PBE+D3(BJ) gives CuHgI4 (space group P-4m2) a mass density of 5.976 g/cm^3, an average nearest-neighbor distance ⟨dNN⟩ of 2.701 angstrom, a lattice parameter a of 4.191 angstrom, a unit-cell edge length c of 12.21 angstrom and an average nearest-neighbor distance at the 4-coordinate Cu site of 2.574 angstrom.